Computed values

Task: estimate the r²SCAN+rVV10 on rev-vdW-DF2 geometries result for an ordered monolayer of the phosphonic acid C11H25O3P (R-PO(OH)2 → RPO3H* + ½ H2, R = undecyl) on (110) face of bare tungsten (packing density 4.04 molecules/nm², 2 per supercell) (remark: this kind of calculation missed its lab check; such changes were mostly too negative).
Answer: coating-induced work function change -2.92 eV

Q: What does rev-vdW-DF2 on r²SCAN+rVV10 geometries give for one Re atom on free-standing monolayer 1H-MoS2 with two neighbouring empty S columns (remark: not checked against measurements; a trap on the path costs more to leave; leaving the opening costs more)?
A: The through-plane migration barrier across the sheet from the landing site is 1.50 eV.

Task: estimate the rev-vdW-DF2//r²SCAN+rVV10 result for N₂O adsorbed on hydroxylated β-Ga₂O₃(010) with 5.8 terminal OH and 5.8 bridging OH per nm² (molecularly adsorbed at 0.73 per nm²) (remark: not checked against measurements).
Answer: ΔE_ads (negative means binding) -0.28 eV

Task: estimate the HSE06 on r²SCAN geometries result for an In atom (bonded to 4 O and 1 H; to 5 O without the defect; 1.96 Å from the defect) at an O vacancy holding one H (charge +1; as H on metal; the missing O was bonded to 1 In, 1 Ga and 1 Zn; nearest metals Ga at 2.0 Å, In at 2.1 Å, Zn at 2.7 Å, In at 3.1 Å and Ga at 3.4 Å) in amorphous InGaZnO4 (cooled at 270 K/ps) (remark: such values missed their lab check, which had only other elements; a learned potential made the glass; the sign means little, as η is near 1).
Answer: ¹¹⁵In NMR quadrupolar coupling parameter C_Q -111 MHz